{"formula": "CrPtPd₆", "sg": "P4/mmm", "case": "Ag_Pt, 1 in every 4 substituted", "xc": "HSE06", "DOS within ~0.4 eV of EF [states/eV per atom]": 0.703, "degree of spin polarisation around EF [%]": 57.46, "largest on-site spin moment [Bohr magnetons]": 3.720}
{"formula": "1T-PtTe₂", "case": "Zn_Pt, 1 in every 9 substituted", "xc": "r2SCAN+SOC", "substitutional energy [eV]": 0.84}
{"formula": "Ba₂Ir₂S₃O", "sg": "Pm", "xc": "MACE-MPA-0 (machine-learned potential)", "volume per atom [Å³ per atom]": 22.8}
{"formula": "Ni4InSn6", "sg": "I-42m", "case": "(001) surface, 9.4 Å film", "xc": "r2SCAN", "DOS within ~0.2 eV of EF [states/eV per atom]": 0.548}
{"formula": "Mg₃BN₃", "sg": "P4/mmm", "case": "In_B, 1 in every 8 substituted", "xc": "DD-PBE0", "calculated HOMO-LUMO gap [eV]": 1.620}
{"formula": "Mg₂Pd₃Sn", "sg": "P3̄m1", "xc": "r2SCAN", "DOS within ~0.2 eV of EF [states/eV per atom]": 0.329}
{"formula": "In₂Ga₅Sb₇", "sg": "P1", "case": "Mg_In, 1 in every 4 substituted", "xc": "HSE06", "calculated HOMO-LUMO gap [eV]": 0.000}
{"formula": "Ba₃Zn₄Ge₂", "sg": "C2/m", "xc": "SCAN+rVV10", "DOS within ~0.4 eV of EF [states/eV per atom]": 0.558}
{"formula": "Mo₂RhPt", "sg": "P4/mmm", "case": "Mo_Pt[0], 32 atoms/cell", "xc": "PBEsol", "DOS within ~0.4 eV of EF [states/eV per atom]": 0.730}
{"formula": "Zr₅Ru", "sg": "P4/mmm", "case": "(110) surface plane, 6.9-Å-thick slab", "xc": "r2SCAN", "DOS within ~0.2 eV of EF [states/eV per atom]": 1.162}
{"formula": "Fe₂Pd₈Sb", "sg": "C2/m", "case": "(100) surface plane, 20.0-Å-thick slab", "xc": "PBEsol", "γ_surf [J m-2]": 2.07}
{"formula": "ZrNiGe", "sg": "P6₃mc", "case": "(112̄0) surface plane, 6.1-Å-thick slab", "xc": "TASK", "workfunction [eV]": 3.88}
{"formula": "Y₂IrNi", "sg": "P2₁/m", "xc": "HISS+SOC", "DOS within ~0.2 eV of EF [states/eV per atom]": 0.429}
{"formula": "Ti₂InN", "sg": "R3m", "xc": "vdW-DF3-opt1", "DOS within ~0.2 eV of EF [states/eV per atom]": 0.571, "average band velocity magnitude at EF [10⁵ m/s]": 2.677}
{"formula": "Sr₂MgBi₂", "sg": "Cmc2₁", "xc": "HSE06", "volume per atom [Å³ per atom]": 35.9}
{"formula": "Ge₉C", "sg": "Cm", "xc": "PBEsol", "K0 [GPa]": 78}